compound & space group & case & experimental value & functional & remark & result \\
\hline
hexagonal RbVCl3 (rubidium vanadium chloride) & P63/mmc, #194 & - & - & DFT (r2SCAN) & - & calculated energy band gap 1.41 eV \\
rhombohedral AsBGaSb & R3m, #160 & - & - & DFT (LDA) & - & lowest zone-center optical phonon frequency (negative if imaginary) 33.01 cm⁻¹ \\
HfN & P63/mmc & -0.8% uniaxial strain along [0001] & - & DFT-PBEsol & doubtful & mean Fermi velocity ⟨v_F⟩ 6.589 10⁵ m/s \\
Al2AsSb & P-4m2 & +2% biaxial strain in the (001) plane, other dimensions held & - & DFT (r2SCAN) & - & calculated energy band gap 1.03 eV \\
cubic GdNi3B (gadolinium nickel boride) & Pm-3m, #221 & - & - & DFT-PBEsol & - & DOS within ~0.2 eV of E_F 0.945 states/eV per atom; spin polarization near E_F -1.82 %; highest spin magnetic moment among all atomic sites 6.797 μ_B \\
Bi3AlO6 & R3 & - & - & DFT (r2SCAN) & - & electron effective mass m* 1.41 m0 \\
hexagonal MoC (molybdenum monocarbide) & P63/mmc, #194 & - & - & DFT (LDA) & - & volume 10.1 A^3/atom \\
tetragonal BBa2Cl17Zr6 & I4/m, #87 & at 1.5 GPa & - & DFT-PBEsol & - & dilatation ΔV/V -6.473 % \\
TlBr & Fm-3m & on the lattice of TlI & unstrained TlBr (CsCl type, Pm-3m): band gap = 2.68 eV (indirect) & GW (G₀W₀@PBE) & - & calculated energy band gap 4.17 eV \\
HfSSe5Sn2 & - & freestanding sheet, -0.5% uniaxial strain along a shortest lattice vector & - & DFT-PBE & doubtful & CBM depth below vacuum 5.65 eV \\
rutile titanium(IV) oxide & P42/mnm, #136 & +2% uniaxial strain along [100], other dimensions held & unstrained TiO2 (rutile, P42/mnm): band gap = 3.0 eV (direct) & GW (G₀W₀@PBEsol) & doubtful: the step to a band edge, which was taken from another method's bands, may not hold here & calculated energy band gap 3.23 eV \\
AlZrTaC3 & C2 & - & - & DFT-PBE & - & DOS within ~0.4 eV of E_F 0.181 states/eV per atom \\